Within r2SCAN+SOC, NbAuAl2 intermetallic (space group P4/mmm) (+1% biaxial strain in the (100) plane) is found to have a D(E) averaged from about 0.2 eV below to about 0.2 eV above E_F of 0.323 states/eV per atom, an average Fermi velocity of 4.816 10⁵ m/s, a ΔE vs. the undeformed cell of 2.225 meV atom⁻¹ and an average in-plane stress (tensile positive) of 2.212 GPa.
Within PET-OMat-S (machine-learned potential), Na2CaMgAs2 (sodium calcium magnesium arsenide) (space group P-4m2) (remark: without LO-TO splitting) is found to have an ω_max(Γ) of 262 cm⁻¹.
Sr3In2As4 (space group C2/m) was studied in r2SCAN meta-GGA, where its V/N equals 30.3 Å^3/atom.
Within SevenNet-l3i5 (machine-learned potential), KBiF4 (space group I41/amd) (remark: without LO-TO splitting) is found to have an ω_max(Γ) of 379 cm⁻¹.
Within r2SCAN meta-GGA, Ca2LaLu intermetallic (space group P4mm) is found to have a D(E) averaged from about 0.2 eV below to about 0.2 eV above E_F of 1.223 states/eV per atom, an average Fermi velocity of 1.603 10⁵ m/s, a polarization-averaged intraband plasma energy of 1.916 eV, a Drude ħω_p (ab-plane component) of 1.977 eV, a Drude plasma energy ħω_p along the c axis of 1.787 eV and a ρ_0λ averaged over transport directions of 34.10 10⁻¹⁶ Ω m².
zinc-blende ZnS (space group F-43m) (+3% uniaxial strain along [110]) was studied in r2SCAN meta-GGA, where its mean phonon thermal conductivity κ_ph at a temperature of 300 K equals 30.86 W m-1 K-1. When ZnS (cubic, F-43m) is measured, the thermal conductivity is 27 W/(m K) (single crystal, undoped).
Within HSE06 hybrid DFT, CaLaNb2O6 (space group R32) is found to have a V/N of 12.7 Å^3/atom.
Within DFT-LDA, CdZn7S7Se (space group P3m1) is found to have an electron effective mass m* of 0.14 m₀.
Sc3Y2GaN6 (scandium yttrium gallium nitride) (space group P-6m2) was studied in DFT (PBEsol), where its V/N equals 14.2 Å^3/atom.
Rb2Li2MgZnSe4 (space group C222) was studied in r2SCAN meta-GGA, where its V/N equals 25.3 Å^3/atom.
Ni2AuGa intermetallic (space group P4/mmm) (-2.4% biaxial strain in the (001) plane) was studied in HSE12s (remark: without LO-TO splitting), where its ω_max(Γ) equals 248 cm⁻¹.
MgPO3 (space group R-3) was studied in DFT (PBEsol), where its V/N equals 9.4 Å^3/atom.
Within SevenNet-0 (machine-learned potential), LaZrNi2Ge2 (space group P-3m1) is found to have a minimum optical phonon frequency ω_min at the Γ point (imaginary modes negative) of 74.65 cm⁻¹.
H4NF-I (at 6 GPa) was studied in HSE06 hybrid DFT (remark: doubtful: two programs disagree under PBEsol), where its unit-cell parameter c equals 5.718 Å. In experiments on H4NF (wurtzite (B4), P63mc) at ambient pressure, a = 4.441, c = 7.173 Å.
Mg2S3O (space group P21) was studied in DFT (PBEsol), where its V/N equals 16.1 Å^3/atom.
Within r2SCAN meta-GGA, Y2TiNbSi2 (yttrium titanium niobium silicide) (space group P-4m2) is found to have a ρ of 5.013 g/cm³, a mean nearest-neighbour distance of 2.794 Å, a unit-cell edge length a of 4.004 Å, a unit-cell parameter c of 7.742 Å and a ⟨d⟩ from the Ti site to its 8 NNs of 2.771 Å.